First-principles data

ScTaSe2Te2 (P3m1), -2% uniaxial strain along [11-20] by PBE+D3(BJ) → average Poisson strain 0.532 %